{"compound": "wurtzite GaN", "space_group": "No. 186", "system": "defect pair of boron on the gallium site and a nitrogen vacancy defect (B_{Ga}–Vac_{N}), charge +1, C3v symmetry, local vibrational mode: the highest of 5, 2-fold degenerate", "method": "r²SCAN", "change in harmonic wavenumber when the defect's boron-11 atom is replaced by boron-10 [cm-1]": 30.4}
{"compound": "wurtzite AlN", "space_group": "P63mc", "system": "Hf on Al's site next to Si on Al's site, charge 0, C1 symmetry, local vibrational mode: the only one, mostly of atoms other than the defect's Si, in a phonon gap", "method": "r²SCAN", "remark": "its lab check passed, but had no case like this", "isotopic shift Δν in the harmonic approximation (³⁰Si relative to ²⁸Si at the Si atom of the defect) [cm-1]": -1.4}
{"compound": "cubic Y2O3", "space_group": "Ia-3", "system": "Al on Y's site next to a vacancy of O, charge +2, C1 symmetry, local vibrational mode: the highest of 3", "method": "r²SCAN", "remark": "its lab check passed, but had no case like this; the structure may be metastable in r2SCAN", "Δω_harm (¹⁶O → ¹⁸O at an O site 1.82 Å from the defect Al) [cm-1]": -5.7}
{"compound": "monoclinic ZrO2", "system": "defect pair of carbon on the oxygen site and nitrogen on the oxygen site (C_{O}–N_{O}), charge +2, at a 3-fold site of O, C1 symmetry, local vibrational mode: the only one, mainly a stretch of N-C", "method": "r²SCAN", "remark": "its lab check passed, but had no case like this", "isotopic shift in harmonic frequency on replacing the defect's ¹⁴N with ¹⁵N [cm-1]": -26.6, "Δω_harm (¹²C→¹³C at defect C) [cm-1]": -36.8}
{"compound": "zinc-blende GaAs", "space_group": "F-43m", "system": "B on Ga's site next to interstitial H, charge +1, Cs symmetry, local vibrational mode: the 2nd highest of 6, shared by the defect's B and H", "method": "r²SCAN", "remark": "the structure may be metastable in r2SCAN", "change in harmonic wavenumber when the defect's boron-11 atom is replaced by boron-10 [cm-1]": 10.1}
{"compound": "2H-WS2", "space_group": "No. 194", "system": "defect pair of a tungsten vacancy defect and a hydrogen interstitial (Vac_{W}–H_{i}), 2H polytype, at the measured lattice, charge 0, Cs symmetry, local vibrational mode: the 3rd highest of 3, a bend or wag of H across its bond to S", "method": "r²SCAN", "deuterium isotopic shift Δν in the harmonic approximation (D substituted for the defect H) [cm-1]": -179.5, "harmonic isotopic frequency ratio ω_H/ωD (D substituted for the H atom of the defect)": 1.364, "vibrational isotope shift Δν in the harmonic approximation with one S lying 1.35 Å from the defect's H changed from ³²S to ³⁴S [cm-1]": -0.9}